First-principles data

We ran PET-OMat-S (machine-learned potential) on Cu2NiPt (I4/mmm) and found that its Debye temperature from elastic wave velocities is 303.4 K.
We ran PBEsol+DMFT on Ta3W4Nb (Pmm2) and found that its largest local d moment surviving at long times in the paramagnet is 0.046 μB, its highest instantaneous on-site magnetic moment of the d electrons is 1.710 μB and its quasiparticle mass enhancement is 1.009.
When Pd2PtZr (P4/mmm) is calculated with MACE-MPA-0 (machine-learned potential) (remark: without LO-TO splitting), the maximum zone-center phonon frequency (no LO-TO splitting) is 193 cm⁻¹.
We ran rMS-RPBEl on Bi3O2S3 (I4/mmm) (uniaxially strained by -1.5% along [100]) and found that its computed minimum direct band gap is 0.341 eV.
We ran GW (G0W0 from PBEsol) on H4PdSr (Immm) (shear strain of +4.5% between the [001] and [100] directions) and found that its computed minimum direct band gap is 3.071 eV.
When GaAl4P5 (I-4) (+0.8% biaxial strain in the (001) plane) is calculated with DFT-PBEsol, the lowest optical-branch frequency at the BZ center (negative for an imaginary mode) is 131.9 cm⁻¹, the orientation-averaged phonon thermal conductivity at 300 K is 35.49 W/m-K, the lattice thermal conductivity perpendicular to the c axis at 300 K is 36.06 W/m-K, the c-axis phonon thermal conductivity κ_ph at T = 300 K is 34.33 W/m-K and the lattice thermal conductivity (κ_xx + κ_yy + κ_zz)/3 at 300 K with one isotope per element is 36.18 W/m-K.
When Ba2K5S6Y (C2/m) is calculated with hybrid DFT (HSE06), the computed minimum direct band gap is 2.171 eV.
When Cd3Pd (Fmmm) is calculated with hybrid DFT (HSE06), the electronic DOS in a window of about ±0.4 eV centered on the Fermi energy is 0.246 states/eV per atom and the maximum zone-centre phonon frequency ω_max of the modelled cell is 167.3 cm⁻¹.